Calculated properties

According to GGA-PBEsol, the tetragonal PdCu$_4$Zn$_5$(110) surface [P4/mmm] (4.2 Å thick film) (remark: doubtful: the cells may differ in a second way, such as a distortion that only some of them made, so their differences needn't come from the stated change) has a surface energy σ of 1.3 J/m^2. At the r2SCAN+rVV10 level, the monoclinic CoS$_2$Cl$_2$(001) surface [C2/m] (7.0 Å thick film) (remark: doubtful: a missing or small moment may come from starting with too little spin, or none) shows a surface energy σ of 0.5 J/m^2. According to r2SCAN+D3(BJ)-ATM, the (100) surface of Ti2Nb5Mo [I4/mmm] (4.6 Å film) has a surface energy σ of 2.4 J/m^2. At the GGA-PBEsol level, the monoclinic Nb$_2$CoSi$_2$(010) surface [C2/m] (7.3 Å thick film) shows a surface energy σ of 3.0 J/m^2. According to HSE, the hexagonal Y$_3$IrPd$_2$Al$_3$(10-10) surface [P-62m] (6.0 Å thick film) (remark: doubtful: it includes the strain energy of another functional's geometry) has a surface energy σ of 1.3 J/m^2. At the DFT-LDA level, the (11-20) surface of BaSrO2 [P-6m2] (9.1 Å film) (remark: doubtful: it includes the strain energy of another functional's geometry) shows a surface energy σ of 1.0 J/m^2. According to r2SCAN+rVV10, the tetragonal Zr$_2$NbCN$_2$(001) surface [I4/mmm] (13.7 Å thick film) has a surface energy σ of 1.5 J/m^2. At the HSE level, the trigonal Ru$_5$Co$_3$(11-20) surface [P3m1] (6.6 Å thick film) (remark: doubtful: it includes the strain energy of another functional's geometry) shows a surface energy σ of 2.5 J/m^2.